First-principles data

r2SCAN+rVV10 run on YBiAl3Se5 in P-31m finished: volume per atom = 27.8 Å³/atom